crystal, space group, system, method, remark, result
W3TaS7Te, No. 156, "neutral interstitial sulfur, simulation box of 36 atoms", HSE06+D3(BJ), "doubtful: the cells may differ in a second way, such as a distortion that only some of them made, so their differences needn't come from the stated change", D(E) averaged from about 0.4 eV below to about 0.4 eV above EF 0.174 states/eV per atom
Mo3Ti2Si4, No. 14, "aluminum substitutional on silicon (next to 4 Mo, 1 Si and 4 Ti), sublattice concentration 1/16", PET-OMat-S (machine-learned potential), -, substitution energy E_sub 0.7 eV
Pt3SrP, No. 12, "potassium substitutional on strontium, sublattice concentration 1/6", DFT (PBEsol), -, substitution energy E_sub 2.3 eV
Pd3Mo, No. 166, "(11-20)-oriented surface, 6.9 Å slab", DFT (r2SCAN), -, work function φ 4.4 eV
ordered Sr0.5Ca0.5NbO3, No. 121, -, DFT (r2SCAN), -, volume 13 Å³/atom
Ir2ZrSi, No. 63, -, DFT (PBEsol), -, heat of formation -1.0 eV/atom
FeUBa3Se6, No. 167, "aluminum substitutional on iron, sublattice concentration 1/4", DFT (PBEsol), not the ground state, cell parameter a 12.35 Å; c 13.71 Å; ⟨d⟩ from the doped site to its 6 NNs 2.585 Å; volume change per atom 0.909 %
TaSiTe, P4/nmm, "Br substituting for Te, 1 in 8", DFT-LDA, -, D(E) averaged from about 0.4 eV below to about 0.4 eV above EF 0.472 states/eV per atom
Bi4Sc2Ba3, No. 12, "neutral scandium-on-bismuth antisite (3-fold site), simulation box of 27 atoms", r2SCAN+rVV10, -, calculated largest energy gap near the Fermi level 0.345 eV; calculated energy separation between the highest filled and lowest empty states 0.345 eV
Al3CuTi2, No. 194, "(10-10)-oriented surface, 4.4 Å slab", PBEsol+DMFT, -, max. long-lived d moment (PM state) 0.555 Bohr magnetons; largest unscreened (instantaneous) d-shell local moment 1.731 Bohr magnetons; quasiparticle mass renormalization 1.408
Pt2MgSrSi2, No. 164, "neutral silicon vacancy, simulation box of 54 atoms", hybrid DFT (HSE06), -, D(E) averaged from about 0.4 eV below to about 0.4 eV above EF 0.312 states/eV per atom
NiMgP, No. 129, -, SCAN+rVV10, doubtful: it includes the strain energy of another functional's geometry, heat of formation -0.6 eV/atom
SnHg2Rb2I4, No. 139, "(101)-oriented surface, 12.5 Å slab", hybrid DFT (HSE06), -, E_surf 0.1 J/m²
SnZnS2, Cm, "sheet, 3 layers", r2SCAN+D3(BJ)-ATM+SOC, -, CBM effective mass 0.34 m_0
Ni4AgAl5, P4/mmm, "(101) surface, 11.3 Å film", hybrid DFT (HSE06), -, D(E) averaged from about 0.2 eV below to about 0.2 eV above EF 0.311 states/eV per atom
SnMgCs2Te4, No. 121, "(100)-oriented surface, 13.6 Å slab", hybrid DFT (HSE06), -, ⟨dNN⟩ 3.021 Å; separation of the film's two opposite outermost atomic planes 12.21 Å; minimum distance between any two atoms 2.751 Å